First-principles data

perovskite compound CaZrO3, film orientation (110), biaxial strain -2%, space group Pnma (No. 62) | DFT-PBEsol (remark: not checked against measurements) | strain energy referenced to the fully relaxed, stress-free cell 21.0 meV per formula unit | mean biaxial stress (negative if compressive) -3.6 GPa
clean α-Al2O3(0001), ligand transfer O* + SO2Cl2 → O-SO2Cl* + Cl*, which hands Cl to a top Al atom (originally bonded to 3 O), in-plane supercell area: 1.37 nm2 | ωB97M-V//r2SCAN+rVV10 (remark: not checked against measurements) | reactant adsorption energy before reaction (negative means binding) -1.22 eV | reaction energy referenced to the separated reactants -2.79 eV
Si-N bond breaking by H2O (H3PO4-assisted, aqueous, Si3N4 cluster model Si(NHSiH3)(NH2)2-NH2), associative pathway, 3 additional explicit waters, etchant concentration 1 mol/L | ωB97M-V/C-PCM//B3LYP-D4 (remark: this method missed its lab check; the change with temperature is unreliable; ωB97M-V's Si-N barriers are far below those from measured etch rates) | log₁₀(k_TST/s⁻¹) per bond (80 °C, [etchant] = 1 M) 8.0 | log₁₀(k_TST/s⁻¹) per bond (160 °C, [etchant] = 1 M) 7.0
nitrogen incorporated in place of oxygen in an amorphous oxide of In, Ga and Zn in the atomic ratio 3:2:1, O site, original bond lengths Ga–O 1.91 Å, In–O 2.17 and 2.21 Å, Zn–O 2.24 Å | DFT-r2SCAN (remark: a learned potential made the glass; not checked against measurements, and a related check on crystals missed; one site in one model) | reaction energy for filling the oxygen vacancy with ½N2 (charge state 0 → -1, Fermi level at the CBM, negative if favorable) 0.21 eV | reaction energy for filling the oxygen vacancy with ½N2 (charge state +2 → -1, Fermi level at the CBM, negative if favorable) 1.48 eV
a-HfO2 with an OH site density of 6.7 sites/nm², reaction O-H* + MoCl5 → O-MoCl4* + HCl at a full inhibitor layer of ethanol (bound by EtOH + OH* → C2H5O* + H2O; 5.9 per nm²), 1.19 nm² periodic slab model | r2SCAN+rVV10 (remark: not checked against measurements; from a constrained structure, not a true saddle; one patch of a glass that a learned potential made) | apparent barrier (transition state vs. separated reactants) 0.19 eV | activation barrier from the adsorbed state 0.88 eV | inhibitor-induced shift in transition-state energy (inhibited minus uninhibited surface, each at its best site) 2.13 eV
fluorinated wurtzite ZnO(10-10), with 11.9 F per nm², surface F atom (bonded to 3 Zn; 3.2 Å below the adsorbate-free surface's top heavy atom) beside reacted HCOOH (split into CHO2 (on Zn) and H (on O)), adsorbate coverage of 0.75 per nm² | r2SCAN+rVV10 (remark: the surface is metastable, as it has a lower form; other products may be lower) | smallest bonded F–Zn distance 1.96 Å | longest F-Zn bond distance 2.14 Å
regular O atom near the a-Al2O3/a-InGaZn4O7 interface, 2.2 Å into the amorphous InGaZn4O7 from interface 1, total charge +1, reaction: O-H → H on another O, sought towards the channel's middle | HSE06 + transition-state theory with a kT/h prefactor (remark: one path at one site in one model; not checked against measurements) | common logarithm of the zero-point-corrected back-reaction rate in s⁻¹ at 125 °C 2.8 | common logarithm of the zero-point-corrected back-reaction rate in s⁻¹ at 400 °C 7.2
Co in P63/mmc, no. 194, Co vacancy at the basal ⟨a⟩-type edge dislocation, 1/3⟨11-20⟩(0001) slip system, line direction ξ = ⟨1-100⟩, 1 defect per 8.7 Å of line length | RPBE (remark: the same calculation in r2SCAN missed its lab check in other metals) | defect–dislocation interaction energy, with attraction counted as positive 0.66 eV
SiH3N(C(CH3)(NCH(CH3)2))(CH(CH3)2) adsorbed on Si-terminated CoSi2(111) | rev-vdW-DF2 | shortest interfacial N–Si bond, adsorbate N to surface Si 1.93 Å | length of the longest C-C bond within the adsorbed species 1.53 Å | d_max(C-N) within the adsorbate 1.50 Å | intra-adsorbate N–Si bond length 1.82 Å | d_max(Si-H) within the adsorbate 1.50 Å
the gas-phase dissociative ionization e⁻ + AlMe(NH2) → AlMe⁺ + NH2 + 2 e⁻ | B2GP-PLYP-D3(BJ)//ωB97X-D3(BJ) (remark: not checked against measurements) | minimum energy thermochemically required for the reaction at 0 K 10.68 eV
Al3Ti in I4/mmm, no. 139, atomic site-swapping disorder, D0₂₂-type, Bragg-Williams order parameter 0.75, ordered: 1, random: 0 | r2SCAN on PBEsol geometries | approximate relative contribution of titanium to the PDOS at E_F 86 % | approximate relative contribution of aluminum to the PDOS at E_F 14 %
gas-phase reaction SiF(NMe2)3 → Si(NMe2)3 + F | a collision-limit estimate on r2SCAN-D4//PBE0-D3(BJ) (remark: not checked against measurements) | log10 k_∞ (s⁻¹), upper bound, 200 °C -55.0 | log10 k_∞ (s⁻¹), upper bound, 300 °C -42.3 | log10 k_∞ (s⁻¹), upper bound, 400 °C -33.4
TaPt3 in Pmmn, axes a < c < b | r2SCAN + Boltzmann transport with electron-phonon scattering (remark: this method missed its lab check on Hall coefficients for a constant mean free path; so anisotropic that a polycrystal's value can lie far from the mean) | ordinary R_H at 295 K (H ∥ a, low-field limit, negative if electron-like) 13.1 ×10⁻¹⁰ m³/C | ordinary low-field Hall coefficient R_H for B ∥ b at 295 K (negative for electrons) 7.00 ×10⁻¹⁰ m³/C | low-field ordinary Hall coeff. (295 K, B ∥ c, n-type negative) 4.70 ×10⁻¹⁰ m³/C | ordinary ⟨R_H⟩ (295 K, B → 0, orientation average) 8.28 ×10⁻¹⁰ m³/C | phonon-limited Hall mobility at 295 K from direction-averaged transport coefficients 25 cm² V⁻¹ s⁻¹
Hf0.5Zr0.5O2:La,Y (P21/c monoclinic), La on 6.25% and Y on 6.25% of cation sites, compensating vacancies on 3.12% of O sites, fully relaxed Hf14Zr14La2Y2O62 supercell, one special quasi-random structure | DFT-PBEsol (remark: not checked against measurements) | ΔE relative to the polar Pca2_1 phase -18.8 meV per formula unit
single Mo atom on freestanding monolayer 1H-WSe2 with an O_Se substitutional defect in the upper face, at its most stable site | r2SCAN+rVV10 (remark: a lower state that displaces an atom of the sheet isn't counted) | out-of-plane position relative to the sheet center plane -1.54 Å | Bader effective charge of Mo, positive for electron loss 0.81 e | Hirshfeld-partitioned spin magnetization on Mo 0.00 Bohr magnetons | net magnetic moment (spin) 0 Bohr magnetons | shortest Mo–W interatomic distance 2.19 Å | shortest Mo–Se interatomic distance 2.39 Å
β-N4Si3 in P63/m, no. 176, Y(Si), charge state -1, free-carrier scattering neglected, defect concentration 1 × 10²⁰ cm⁻³, directionally averaged | r2SCAN + T-matrix and Boltzmann transport (remark: this method missed its lab check on dopants that give free carriers; the defect's scattering is probably a little low; this method makes the pure crystal's conductivity far too high) | lattice thermal conductivity at 300 K with defect scattering from force-constant changes only 68.1 W m-1 K-1
GaInO4Zn in R3m, no. 160, Er(Ga), ordered structure, neutral defects, concentration 1 × 10²⁰ cm⁻³, directionally averaged | PBEsol (partly with r2SCAN force constants) + T-matrix and Boltzmann transport (remark: the same calculation in r2SCAN missed its lab check; the real, disordered material conducts heat much less well) | phonon thermal conductivity at 300 K with mean free paths limited to 20 nm by boundary scattering 4.77 W m-1 K-1 | phonon thermal conductivity at 300 K with mean free paths limited to 100 nm by boundary scattering 7.93 W m-1 K-1 | phonon thermal conductivity at 300 K with mean free paths limited to 1000 nm by boundary scattering 13.2 W m-1 K-1
an O vacancy in amorphous Ga-Zn oxide (Ga:Zn = 1:5), mean over samples, Fermi level at the conduction band minimum, against ½O2 | DFT-HSE06 (remark: a learned potential made the glass; not checked against measurements) | sum of the lowest formation energy and the long-range migration barrier, charge +2 4.34 eV
O-vacancy defect near the interface of an amorphous HfO2 film on amorphous In2O3, 0.7 Å into the amorphous HfO2 from interface 2, total charge 0, reaction: the O vacancy + H2 → 2 H on its cations | r2SCAN + transition-state theory with a kT/h prefactor (remark: one path at one site in one model; the H2 is bound to the site; more than one step, with one saddle converged; not checked against measurements) | common logarithm of the zero-point-corrected back-reaction rate in s⁻¹ at 125 °C 1.7 | common logarithm of the zero-point-corrected back-reaction rate in s⁻¹ at 400 °C 6.5
atomic O adsorbed on bare tetragonal W2N(001), of the β-Mo2N type, 0.68 adsorbates per nm² | rev-vdW-DF2 (remark: the surface is metastable, as it has a lower form) | closest bonding distance of adsorbate O to surface W 1.72 Å
gas-phase reaction AlMe2(hfac) → AlMe2 + hfac, hfac: hexafluoroacetylacetonato | a collision-limit estimate on PBE0-D3(BJ) (remark: not checked against measurements) | log10 k_∞ (s⁻¹), upper bound, 200 °C -41.5 | log10 k_∞ (s⁻¹), upper bound, 300 °C -30.6 | log10 k_∞ (s⁻¹), upper bound, 400 °C -22.9
wurtzite-type GaN with boron substituted on 6.25% of the cation sites, fully relaxed Ga45B3N48 supercell, one special quasi-random structure | DFT-PBEsol (remark: not checked against measurements) | clamped static relative permittivity perpendicular to the c axis 10.22 | static dielectric constant parallel to c at constant strain, ε_∥^S 11.31
gaseous Ge(allyl)Me3, name: (allyl)trimethylgermane | ωB97M-V//ωB97X-D3(BJ) | E(cation//cation) − E(cation//neutral) -0.76 eV
gas-phase elimination of an atomic fluorine anion from AlFI⁻ to leave AlI | ωB97M-V//ωB97X-D3(BJ) (remark: not checked against measurements) | E_diss at 0 K 3.72 eV